HISS gives C in an interstitial position in diamond-cubic germanium (spin-polarized, total moment 1 μB at charge state +1 and 0 μB at charge state 0) (remark: the spin is unsure; such values missed their lab check) a full width at half maximum of the emission band at 0 K for electron capture at charge +1 of 0.12 eV and an emission bandwidth at 0 K for hole capture by a center of charge 0 of 0.14 eV.
DD-r2SCAN gives O on P's site in zinc-blende InP in F-43m (net spin 0 μB at charge +1 and 1 μB at charge 0) (remark: such values missed their lab check) a full width at half maximum of the emission band at 0 K for electron capture at charge +1 of 0.13 eV and an emission bandwidth at 0 K for hole capture by a center of charge 0 of 0.13 eV.